Simulation summary

When TiMo2 (space group P-3m1) is calculated with hybrid DFT (HSE06) (remark: doubtful: it includes the strain energy of another functional's geometry), the formation energy is -0.10 eV/atom.